Simulation summary

## ordered Ge0.25Si0.75(001) [P2/m], H-terminated 13.4 Å slab
PBE0@PBE results
CBM depth below vacuum: 3.14 eV

## CGe3 [P-6m2]
PBE results
remark: doubtful: it includes the strain energy of another functional's geometry
formation enthalpy: 0.60 eV per atom

## NbS4W [P-6m2], Ta substituting for Nb (Ta_Nb), 1 out of 4
MACE-MPA-0 (machine-learned potential) results
remark: doubtful: it includes the strain energy of another functional's geometry
substitution energy: -0.27 eV

## MnP-type AsMo(010) [Pnma], t_film = 10.1 Å
PBE results
work function Φ: 4.35 eV

## AgIO4 [I-42m], S substituting for I (S_I), 1 out of 4
PBE+D3(BJ) results
substitution energy: -4.25 eV

## ordered SnS0.75Se0.75Te0.5 [Pm]
MACE-MPA-0 (machine-learned potential) results
remark: doubtful: it relaxed to a cell whose proportions differ from the given one's by over 8%
volume: 29.6 Å³ per atom

## InLiTe2 [I4/mcm]
PBEsol results
volume: 28.1 Å³ per atom

## CO2Ti2(100) [I-4m2], t_film = 4.9 Å
LDA results
remark: doubtful: it includes the strain energy of another functional's geometry
surface energy γ: 1.52 J/m^2

## As2Fe2K(101) [I4/mmm], t_film = 7.1 Å
PBE results
work function Φ: 3.94 eV

## Ni4TiW(100) [C2/m], t_film = 3.9 Å
PBE results
surface energy γ: 2.45 J/m^2

## B2Te5 [I4/m], (100) surface, 7.6 Å film
HSE06 results
calculated band gap E_g: 1.53 eV

## zinc-blende CdSe [F-43m], neutral Se-on-Cd antisite, 32-atom cell, Se-rich
PBE results
defect formation enthalpy ΔH_f: 1.32 eV

## B20 NiSi(001), t_film = 4.5 Å
PBEsol results
remark: doubtful: the average over energy may be far from the value at the Fermi level itself, and can even change the other way
average DOS within approximately ±0.2 eV of the Fermi level: 0.327 states/eV per atom

## Ba2NbRuO6 [Fm-3m]
HSE06 results
maximum local spin moment: 0.669 μB

## HfLi2O3(100) [C2/m], t_film = 14.0 Å
MACE-MPA-0 (machine-learned potential) results
surface energy γ: 0.56 J/m^2

## GaS8W4 [F-43m]
PBEsol results
remark: doubtful
average DOS within approximately ±0.4 eV of the Fermi level: 0.371 states/eV per atom

## SiTi, slab cut parallel to the (010) plane, roughly 8 Å in thickness, outermost Ti sites occupied by Mo
AM05 results
calculated band gap E_g: 0.00 eV

## ordered GaTe0.5S0.5, 2D sheet
HSE06@PBE results
calculated band gap E_g: 1.59 eV

## rutile VO2 [P42/mnm], (001) surface, 4.3 Å film
PBE results
surface energy γ: 1.41 J/m^2

## B1 NY
PET-MAD-S 1.6 (machine-learned potential) results
isotropic shear modulus μ (Hill approximation): 120.5 GPa
E_Hill: 284.8 GPa
elastic constant C11: 309.0 GPa
elastic constant C12: 68.81 GPa
elastic constant C44: 120.8 GPa
Poisson's ratio (Voigt–Reuss–Hill average): 0.181

## ordered Sn0.25Si1.25Ge0.5C [P1], neutral native Si interstitial (Si_i), 24-atom supercell, elemental reference states
r2SCAN results
defect formation enthalpy ΔH_f: 3.68 eV

## FePd [R-3m]
EAM (force field) results
elastic constant C44: 46.02 GPa
Poisson's ratio (Voigt–Reuss–Hill average): 0.361
isotropic aggregate V_P: 4.888 km s⁻¹
isotropic aggregate V_S: 2.282 km s⁻¹
θ_D from elastic constants: 323.1 K

## HfS2Se2Sn [P2/m], 2D sheet, thickness of 3 layers
PBE+D3(BJ) results
work function Φ: 5.92 eV

## CaI6Mg2, neutral I-site vacancy (V_I) (next to 3 Mg) in a sheet, supercell of 27 atoms
PBEsol results
CBM depth below vacuum: 3.37 eV

## BiF4Na [R-3m]
PBE results
a-axis lattice constant: 4.119 Å
unit cell dimension c: 19.22 Å
ρ: 5.433 g/cm^3
⟨d_NN⟩: 2.367 Å
smallest interatomic separation: 2.249 Å

## Ag(111) [Fm-3m], t_film = 9.6 Å
PBE results
average DOS within approximately ±0.2 eV of the Fermi level: 0.310 states/eV per atom

## fcc Ni(001), t_film = 10.6 Å
MEAM (force field) results
surface energy γ: 1.94 J/m^2
measured: Ni (Fm-3m): mean surface energy 2.28 J/m²

## ordered Ga0.5Al0.5P [R3m], neutral antisite Al on the Ga sublattice (Al_Ga) (site 1 of 2), -2.4% biaxial strain in the (0001) plane (cubic {111}), 32-atom supercell, referenced to the pure elements
MACE-MPA-0 (machine-learned potential) results
defect formation enthalpy ΔH_f: -0.42 eV

## Sb2STe2 [R3m]
PBE+D3(BJ) results
directionally averaged hole effective mass (harmonic mean): 0.181 m0
isotropic shear modulus μ (Hill approximation): 25.29 GPa
E_Hill: 63.06 GPa
elastic constant C11: 85.45 GPa
elastic constant C12: 26.42 GPa

## Al3PSb2(100) [Imm2], t_film = 4.2 Å
HSE06@PBE results
calculated direct band gap: 2.392 eV

## ordered LiTa0.5Nb0.5O3(11-20) [R-3], t_film = 5.2 Å
WC results
CBM depth below vacuum: 3.09 eV

## HfO3Sn [R-3]
BLYP results
remark: doubtful: it includes the strain energy of another functional's geometry
formation enthalpy: -2.65 eV per atom